formula & space group & system & method & remark & result \\
\hline
indium gallium zinc oxide & #160 & titanium-for-indium substitution (TiIn) & DD-RSH-CAM & - & closest titanium–oxygen distance, charge state +1 1.95 Å; Ti displacement from the ideal lattice site, charge state +1 0.06 Å; closest titanium–oxygen distance, charge state 0 2.10 Å; Ti displacement from the ideal lattice site, charge state 0 0.01 Å \\
amorphous ternary oxide containing gallium and zinc in a mole ratio of 5 to 1 & - & O atom (bonded to 2 Ga and 1 Zn; 3.61 Å from the defect) at an O vacancy (charge +2; the missing O was bonded to 2 Ga and 1 Zn; nearest metals Ga at 2.0 Å, Zn at 2.4 Å, Ga at 2.9 Å, Ga at 3.0 Å and Ga at 3.1 Å) & DFT (r2SCAN) & not checked against measurements; a learned potential made the glass; includes a lasting rearrangement of the glass; without the cell's charged background, about 0.2 eV higher per unit of positive charge; with the core hole its sign may differ & O 1s binding energy shift without final-state effects, relative to the O average in the defect-free film 0.33 eV; O 1s binding energy shift in the initial-state approximation, relative to the same atom without the defect -0.01 eV \\
gas-phase encounter complex of C6H5NH2 and SiF(OSiH3)3 leading to HF and Si(OSiH3)3(NHC6H5) & - & singlet; second reactant: a molecular model of a fluoride; surface modeled: silica & r²SCAN-D4//ωB97X-D3(BJ) & not checked against measurements & H − H(separated reactants) at 298 K -30.9 kJ mol⁻¹ \\
gaseous TiCl2Br & - & name: bromodichlorotitanium & ωB97M-V//ωB97X-D3(BJ) & not checked against measurements; unsure, as CCSD(T) disagrees & adiabatic IP 9.09 eV \\
SiMe3(OMe) adsorbed on amorphous SiO2 with 4.1 OH per nm² & - & undissociated, 0.69 molecules/nm² & r²SCAN+rVV10 & one small patch, and a learned potential made the glass; the surface is metastable, as it has a lower form & substrate deformation energy E_def,sub 0.10 eV; adsorbate preparation energy 0.06 eV; interaction energy of adsorbate and substrate frozen in their adsorbed geometries -1.20 eV; E_ads,nl (nonlocal dispersion part of the adsorption energy) -0.45 eV \\
a-Al2O3 with an OH site density of 7.2 sites/nm² & - & reaction O-[C3H9Si]* + MoO2Cl2 → O-MoOCl2(O[C3H9Si])* at a full inhibitor layer of hexamethyldisilazane (bound by SiMe3(NHSiMe3) + H* → SiC3H9* + SiC3H11N; 2.7 per nm²), A = 1.11 nm² per cell & rev-vdW-DF2//r²SCAN+rVV10 & not checked against measurements; one patch of a glass that a learned potential made; the slab has a lower form & apparent activation energy relative to the separated reactants 0.93 eV; activation energy from the adsorbed state 1.31 eV; reaction energy from the separated reactants to the adsorbed products -0.34 eV \\
single gas-phase pair of neutral O and Ta atoms & - & lowest-lying state found, measured from the free-atom dissociation limit & scalar-relativistic r²SCAN & not checked against measurements & interatomic potential at 0.2 Å 9171.2 eV; interatomic potential at 0.25 Å 5602.1 eV; interatomic potential at 0.3 Å 3634.4 eV; interatomic potential at 0.35 Å 2425.0 eV; interatomic potential at 0.4 Å 1664.6 eV; interatomic potential at 0.45 Å 1177.8 eV \\
4H-silicon carbide & #186 & zinc-for-silicon substitution (ZnSi), 4H polytype, charge -1, spin 1/2, on the hexagonal site of Si, about Cs symmetry, nucleus: C with 4 Si at 1.88 to 1.89 Å, 2.94 Å from the atom with the most spin & r²SCAN on HSE06 geometries & - & integrated spin magnetization in the atom's Voronoi volume 0.037 electrons \\